Computed values

Calculations on a layer of adsorbed NH on Si-terminated C49 TiSi2(021) (lattice parameters a < c < b) (1.36 nm² cell) with r2SCAN+rVV10//rev-vdW-DF2 (remark: not checked against measurements) yield an average formation energy per adsorbed species at 0.7 per square nanometre, relative to NH3 and H2 in the gas phase of -0.83 eV, an average formation energy per adsorbed species at 2.2 per square nanometre, relative to NH3 and H2 in the gas phase of -0.76 eV, an average formation energy per adsorbed species at 3.7 per square nanometre, relative to NH3 and H2 in the gas phase of -0.72 eV, an average formation energy per adsorbed species at 5.9 per square nanometre, relative to NH3 and H2 in the gas phase of -0.68 eV and an average formation energy per adsorbed species at 7.4 per square nanometre, relative to NH3 and H2 in the gas phase of -0.59 eV.

Calculations on wurtzite Al0.67Sc0.33N with Ca on 2.08% of the cation sites and O on 2.08% of the anion sites (stress-free, one quasi-random Al31Sc16CaN47O cell, single domain) with r2SCAN+rVV10 (remark: not checked against measurements) yield an elastic tensor component C11 of 303 GPa, an elastic tensor component C12 of 150 GPa, an elastic tensor component C13 of 134 GPa, an elastic tensor component C33 of 195 GPa and an elastic tensor component C44 of 102 GPa.

With HSE06-D3//r2SCAN+rVV10, we obtain for InMe3 adsorbed on Si(111), with one H on each top Si atom (coverage 0.87 per nm², intact) (remark: not checked against measurements) a binding energy to the surface (negative if bound) of -0.55 eV.

With rev-vdW-DF2//r2SCAN+rVV10, we obtain for the reaction O-SiMe2(NMe2)* + N2O → O-SiMe(NMe2)(OMe)* + N2 (oxidant's insertion; following O-H* + SiMe2(NMe2)2 → O-SiMe2(NMe2)* + HNMe2; the grafted Si is bonded to one O of the surface) on hydroxylated α-cristobalite SiO2(101) with 4.9 single silanols per nm² (1.63 nm² cell) (remark: not checked against measurements) an E_ads of the unreacted molecule (negative = bound) of -0.24 eV, a reaction energy from separated reactants to separated products of -2.73 eV, an E(separated products, best site found) − E(separated reactants) of -2.84 eV, an E(adsorbed products) − E(separated reactants), before desorption of -2.88 eV and an energy required to desorb the gaseous product of 0.15 eV.